First-principles data

compound	symmetry	functional	result	measured
Cl2 Pd2 S1 Se1	Cm, #8	r²SCAN+rVV10	density 5.03 g cm⁻³; cohesive energy per atom 3.41 eV/atom	-
As4 Ba4 Be1 Hg1	C2/m, #12	r²SCAN+rVV10	density 5.13 g cm⁻³; decomposition energy (negative if stable) 71 meV/atom; cohesive energy per atom 3.61 eV/atom	-
C1 O6 S1 Sr2	Pm, #6	r²SCAN	density 3.83 g cm⁻³; decomposition energy (negative if stable) 53 meV/atom; cohesive energy per atom 5.51 eV/atom	-
Ca2 Ga1 O6 Ta1	R-3, #148	r²SCAN	density 6.14 g cm⁻³; cohesive energy per atom 6.23 eV/atom	-
Co1 F3	P4/mbm, #127	r²SCAN+U	density 3.48 g cm⁻³; decomposition energy (negative if stable) 18 meV/atom	Co1 F3 (phase not stated): density 3.88 g/cm³ (hexagonal crystals)
SrCaF4	R-3m	r²SCAN	density 3.81 g cm⁻³; decomposition energy (negative if stable) 13 meV/atom; cohesive energy per atom 5.46 eV/atom	-
CeSn3	Pm-3m	r²SCAN	density 7.75 g cm⁻³; cohesive energy per atom 3.97 eV/atom; electronic DOS g(EF) 0.762 per eV per atom	-
NaAlI4	P21/c	r²SCAN+rVV10	density 3.91 g cm⁻³; decomposition energy (negative if stable) -34 meV/atom; cohesive energy per atom 2.80 eV/atom	-
N2 Te1 Th2	I4/mmm, #139	r²SCAN+rVV10	density 9.42 g cm⁻³; decomposition energy (negative if stable) -360 meV/atom; cohesive energy per atom 7.08 eV/atom	density 9.44 g/cm³ ((Na0.25Bi0.75)2O2Cl type, X-ray density)
VO	P63/mmc	r²SCAN+U	density 5.57 g cm⁻³	VO (Fm-3m): density 5.758 g/cm³
Mg1 Mo1 O3	Cc, #9	r²SCAN+U	density 5.11 g cm⁻³	-
SrMo2O7	P2/c	r²SCAN	density 3.37 g cm⁻³; cohesive energy per atom 5.73 eV/atom	-
Cs2 Hg1 Po4 Sn1	I-42m, #121	r²SCAN+rVV10	density 7.20 g cm⁻³; cohesive energy per atom 2.52 eV/atom	-
Li3 S3 Sb1	R3c, #161	GGA-PBE	density 2.81 g cm⁻³; decomposition energy (negative if stable) 13 meV/atom; cohesive energy per atom 3.35 eV/atom	-
Mg1 O7 S2	P-1, #2	r²SCAN	density 2.46 g cm⁻³; decomposition energy (negative if stable) -72 meV/atom; cohesive energy per atom 4.54 eV/atom	-
ordered Mg0.8Cd0.2Ag	P4/mmm, #123	r²SCAN	density 6.86 g cm⁻³; decomposition energy (negative if stable) 3 meV/atom; cohesive energy per atom 2.41 eV/atom; electronic DOS g(EF) 0.27 per eV per atom	-